Computed values

Task: estimate the r²SCAN result for KEu(SO4)2 (space group #164).
Answer: ΔE_hull 44 meV atom⁻¹, cohesion energy 4.72 eV atom⁻¹ and density ρ 3.18 g/cc

Task: estimate the r²SCAN result for LaPt2Sn2 (space group #11).
Answer: wavelength at the reflectance minimum 440 nm and reflectivity at the dip wavelength 37 %

Task: estimate the r²SCAN result for La6ZnIn5 (space group #65) (remark: metallic, and in good metals electrons carry most of the heat).
Answer: ratio of bulk to shear moduli (K/G) 2.17, longitudinal acoustic velocity 3.48 km/s, vt 1.86 km/s, Debye sound velocity vD 2.08 km/s, Debye temperature 198 K and κph,min 0.41 W/(m K)

Task: estimate the r²SCAN result for Sr5Ga2As (space group I4/mcm).
Answer: calculated bandgap 0.0 eV

Task: estimate the r²SCAN+rVV10 result for C26H20N4O18Tb2 (space group #2).
Answer: distance between the nearest hydrogen and oxygen atoms 0.98 Å, distance between the nearest hydrogen and carbon atoms 1.08 Å, distance between the nearest carbon and oxygen atoms 1.25 Å, distance between the nearest nitrogen and oxygen atoms 1.31 Å, nearest-neighbour spacing d(C–C) 1.38 Å and distance between the nearest terbium and oxygen atoms 2.29 Å

Task: estimate the r²SCAN result for L12 FePt3 (space group #221).
Answer: logarithmic volume derivative of the magnetic moment 0.31 and modulus of hydrostatic compression 250 GPa

Task: estimate the r²SCAN result for ZrPt9Ga2 (space group P4/mmm).
Answer: 4d orbital population per Zr atom (occupied states) 2.9, EF-referenced center of mass of the occupied Zr 4d partial DOS -3.78 eV, 5d orbital population per Pt atom (occupied states) 8.9, EF-referenced center of mass of the occupied Pt 5d partial DOS -3.51 eV, 4s orbital population per Ga atom (occupied states) 1.3 and EF-referenced center of mass of the occupied Ga 4s partial DOS -6.91 eV

Q: What does r²SCAN+rVV10 give for YRhBi2 (space group #139)?
A: The mean Bader charge on yttrium atoms is 1.68 e, the mean Bader charge on rhodium atoms is -0.86 e and the mean Bader charge on bismuth atoms is -0.41 e.

Task: estimate the r²SCAN+rVV10 result for C6H10N2S2 (space group C2/c).
Answer: ΔE_hull 181 meV atom⁻¹, cohesion energy 4.33 eV atom⁻¹ and density ρ 1.50 g/cc

Q: What does r²SCAN+rVV10 give for C8H6FNO (space group #4)?
A: The enthalpy of formation is -0.3 eV atom⁻¹.

Task: estimate the r²SCAN result for Y3NiRh2 (space group #164).
Answer: PDOS(EF) of yttrium 4d orbitals per eV per atom of Y 0.36, PDOS(EF) of nickel 3d orbitals per eV per atom of Ni 0.50 and PDOS(EF) of rhodium 4d orbitals per eV per atom of Rh 0.42

Task: estimate the r²SCAN result for LaCuAlGe2 (space group #119).
Answer: distance between the nearest aluminum and germanium atoms 2.54 Å, distance between the nearest copper and germanium atoms 2.54 Å and distance between the nearest lanthanum and germanium atoms 3.22 Å

Q: What does r²SCAN give for W2Ir2PtB5 (space group #44)?
A: The 5d orbital population per W atom (occupied states) is 4.8, the EF-referenced center of mass of the occupied W 5d partial DOS is -4.04 eV, the 5d orbital population per Ir atom (occupied states) is 7.8, the EF-referenced center of mass of the occupied Ir 5d partial DOS is -4.17 eV, the 5d orbital population per Pt atom (occupied states) is 8.8 and the EF-referenced center of mass of the occupied Pt 5d partial DOS is -4.61 eV.

Q: What does r²SCAN give for V4Ga3Al2 (space group #12)?
A: The elastic modulus c11 is 206 GPa, the elastic modulus c12 is 117 GPa, the elastic modulus c13 is 53.6 GPa, the elastic modulus c22 is 168 GPa, the elastic modulus c23 is 73.5 GPa and the elastic modulus c33 is 175 GPa.

Task: estimate the r²SCAN result for Nb2Pd8In (space group C2/m).
Answer: interband ε2 at 0.5 eV 113, interband ε2 at 0.75 eV 63, interband ε2 at 1 eV 48, interband ε2 at 1.25 eV 33, interband ε2 at 1.5 eV 31 and interband ε2 at 2 eV 26

Q: What does r²SCAN give for Ag3Zn7Al (space group #156)?
A: The colour parameter L* is 92, the redness (a*) is 0.00, the colour coordinate b* is -1 and the metric chroma C*ab is 1.